A neutral N vacancy (site 4 of 4) in Y6ScAlN8 (space group P2/m) (32-atom cell, from the pure elements) was studied in PET-OMAD-S+D3(BJ) (machine-learned potential), where its defect formation energy equals 4.3 eV. A neutral tellurium vacancy in Pb5S2SeTe2 (space group C2/m) (30 atoms per supercell, pure elements as reference) was studied in HSE06 hybrid DFT (remark: doubtful), where its defect formation energy equals 1.9 eV. Within r2SCAN meta-GGA, a neutral magnesium interstitial in SrMgPd5P2 (space group P4/mmm) (36 atoms per supercell, pure elements as reference) is found to have a defect formation energy of 2.6 eV. Within PBEsol+D3(BJ), a neutral Au vacancy in RbK3Au2Sb2 (space group Pm) (32-atom cell, from the pure elements) (remark: doubtful: it includes the strain energy of another functional's geometry) is found to have a defect formation energy of 1.0 eV. Within MACE-MPA-0 (machine-learned potential), a neutral indium vacancy in InAlAsSb (space group Pmn2_1) (32 atoms per supercell, pure elements as reference) is found to have a defect formation energy of 1.8 eV. Neutral antisite silver on the phosphorus sublattice in RhAgP2O8 (space group P-1) (36 atoms per supercell, pure elements as reference) was studied in r2SCAN meta-GGA, where its defect formation energy equals 10.4 eV. A neutral N-on-P antisite in In4N2PAs (space group P3m1) (32-atom cell, from the pure elements) was studied in HSE06 hybrid DFT (remark: doubtful: it includes the strain energy of another functional's geometry), where its defect formation energy equals 0.8 eV. Within HSE06 hybrid DFT, a neutral phosphorus interstitial in NaCl-type ytterbium phosphide (32-site supercell, μ_Yb at the Yb-rich limit) (remark: doubtful: it includes the strain energy of another functional's geometry) is found to have a defect formation energy of -0.3 eV. A neutral lanthanum interstitial in CaLa2Zn (space group P4/mmm) (32 atoms per supercell, pure elements as reference) was studied in vdW-DF3-opt2 (remark: doubtful: it includes the strain energy of another functional's geometry), where its defect formation energy equals 1.2 eV. A neutral zirconium vacancy (next to 6 S) in Zr2Pt3S5Se5 (space group P3m1) (45 atoms per supercell, pure elements as reference) was studied in PET-MAD-S 1.6+D3(BJ) (machine-learned potential), where its defect formation energy equals 9.2 eV. Within HSE06 hybrid DFT, a neutral Ga vacancy (site 2 of 3) in Ca4MgGa3 (space group P4/mmm) (32-atom cell, from the pure elements) (remark: doubtful: it includes the strain energy of another functional's geometry) is found to have a defect formation energy of 1.6 eV. Within MACE-MPA-0 (machine-learned potential), a neutral molybdenum vacancy in TiMoGe4 (space group C2/m) (36 atoms per supercell, pure elements as reference) is found to have a defect formation energy of 1.7 eV.